Calculated properties

With r²SCAN+rVV10, we obtain for a slab model of the monoclinic Hf0.5Zr0.5O2 (-111) surface (P21/c, free-standing, 5 cation layers) (alternating Hf and Zr planes, -1.5% biaxial strain, clean surfaces) (remark: not checked against measurements) a longitudinal in-plane stress along the cell's 6.62 Å side in an equally strained bulk crystal (tension taken as positive) of -6.38 GPa, an in-plane σ_bulk perpendicular to the 6.62 Å cell edge at the same strain (σ > 0 in tension) of -7.45 GPa, an absolute in-plane shear stress of the equally strained bulk along the 6.62 Å lattice vector of 0.89 GPa, a tensile (+) or compressive (−) surface stress along the cell's 6.62 Å axis of 3.71 N/m, a diagonal component of the surface stress tensor perpendicular to the 6.62 Å lattice vector (tension taken as positive) of 2.40 N/m and a magnitude of the surface stress fxy (x along the 6.62 Å cell edge) of 0.12 N/m.